At the DFT-r2SCAN level, a Pd-on-Ti substitution in orthorhombic TiSi2 (space group #63) shows a Pd Bader charge of -0.82 e, a Pd site moment, m(Pd) of 0 μ_B, a defect relaxation volume of 6.1 Å^3 and a d_min(Pd-Si) of 2.32 Å.